Computed values

Formula & Symmetry & System & Method & Result & experiment \\
\hline
TaWS₂Se₂ & P6̄m2, No. 187 & - & r2SCAN+D3(BJ) & cell parameter a 3.311 Å; unit-cell edge length c 12.60 Å & - \\
L1₁-ordered PtCu & - & - & DFT-PBE & cell parameter a 2.730 Å; unit-cell edge length c 12.95 Å; D_calc 15.41 g/cm3; average nearest-neighbor distance ⟨d_NN⟩ 2.673 Å; closest atom–atom distance 2.673 Å & a = 2.7, c = 12.9 Å (L1_1 (rhombohedral, ordered)); PtCu (hongshiite, R-3m): density = 15.63 g/cm³ \\
indium aluminum oxide (InAl₃O₆) & R3, No. 146 & N_O defect (4-fold site), 4.17% N doping & DFT-PBE & cell parameter a 5.018 Å; unit-cell edge length c 13.49 Å; average distance from the impurity site to the 4 nearest atoms 2.026 Å; volumetric strain based on volume per atom 0.591 % & - \\
Zn2Sn3O8 & P63mc & Bi substituting for Zn (6-fold site), 1 in 4 & DFT-PBEsol & cell parameter a 6.330 Å; unit-cell edge length c 10.18 Å; average distance from the impurity site to the 6 nearest atoms 2.413 Å; volumetric strain based on volume per atom 11.59 % & - \\
ZnSiO₃ & R32, No. 155 & - & DFT-PBE & cell parameter a 4.970 Å; unit-cell edge length c 12.90 Å; D_calc 5.109 g/cm3; average nearest-neighbor distance ⟨d_NN⟩ 1.853 Å; average distance d_avg from Zn to the 3 nearest atoms 1.967 Å & ZnSiO3 (ilmenite, R-3): density = 5.253 g/cm³ (X-ray density, powder X-ray diffraction) \\
silver lead oxide (Ag₅Pb₂O₆) & P3̄1m, No. 162 & Cu_Ag defect (3-fold site), 1/10 substitution & DFT-PBEsol & cell parameter a 5.882 Å; unit-cell edge length c 6.387 Å; average distance from the impurity site to the 3 nearest atoms 1.954 Å; volumetric strain based on volume per atom -1.662 % & - \\
Sb₄Se₃Te₃ & P1, No. 1 & P_Te defect (site 3 of 3), 1/9 substitution & PBE+D3(BJ) & cell parameter a 4.102 Å; b-axis lattice constant 7.115 Å; unit-cell edge length c 9.899 Å; average distance from the impurity site to the 6 nearest atoms 2.869 Å; volumetric strain based on volume per atom -2.847 % & - \\
sodium lithium barium arsenide (NaLiBa₂As₂) & P6̄2m, No. 189 & - & DFT-PBE & cell parameter a 8.039 Å; unit-cell edge length c 9.484 Å & - \\
hafnium zirconium oxide (HfZr₃O₈) & Pmm2, No. 25 & - & DFT-PBEsol & cell parameter a 3.578 Å; b-axis lattice constant 7.155 Å; unit-cell edge length c 5.164 Å & - \\
Lu2IrAgBi2 & R3m & - & DFT-PBEsol & cell parameter a 4.683 Å; unit-cell edge length c 22.87 Å & - \\
B₂PN & P4̄m2, No. 115 & C_P defect, 1/8 substitution & DFT-r2SCAN & cell parameter a 2.848 Å; unit-cell edge length c 4.124 Å; average distance from the impurity site to the 4 nearest atoms 1.634 Å; volumetric strain based on volume per atom -3.987 % & - \\
InSb₃Se₃Te₃ & Cm, No. 8 & - & PBE+D3(BJ) & cell parameter a 19.38 Å; b-axis lattice constant 4.161 Å; unit-cell edge length c 7.130 Å; D_calc 6.405 g/cm3; average nearest-neighbor distance ⟨d_NN⟩ 2.859 Å; angle β between the conventional lattice vectors a and c 97.29 deg & - \\